First-principles data

r²SCAN predicts that NpRh2Cu (P4/mmm, tetragonal) has a net magnetic moment μ of 0.00 μB/atom.
r2SCAN+rVV10 predicts that Mg3ZnTe4(010) (Pmn21, orthorhombic) has an ionization energy of 5.98 eV.
LDA predicts that YHfN2 (R-3m) has a formation energy of -2.15 eV per atom.
r²SCAN predicts that MnFeB (C2/m, monoclinic) (face: (0 1 0)) has a γ_(010) for the most stable termination of 2.55 J m-2.
r²SCAN predicts that Ra2CaOsO6 (Fm-3m, cubic) has a formation energy of -2.48 eV per atom.
r2SCAN+rVV10 predicts that smirnite (Bi2O2(TeO3)) has a net magnetic moment μ of 0.00 μB/atom.
HSE06 gives KAs4O6(N3) (P6/mmm, hexagonal) a theoretical direct gap Eg^dir of 4.46 eV.
r²SCAN predicts that a neutral N vacancy defect in Ti4MoN4 (I4/m, tetragonal) has a total magnetic moment change ΔM upon vacancy formation of 0.00 μB.
r²SCAN predicts that the (10-12) surface plane of xifengite (Fe5Si3) has a surface energy γ of 1.80 J m-2.
r²SCAN gives L12 Cu3Ag (Pm-3m, cubic) a shear elastic modulus of 44 GPa and a Young's modulus of elasticity of 119 GPa.
r²SCAN gives V2GaC (P63/mmc, hexagonal) a bulk modulus of 189 GPa.
r²SCAN predicts that Cs2Sr3Cl8 (C2/m, monoclinic) has an ion-clamped dielectric constant of 2.28.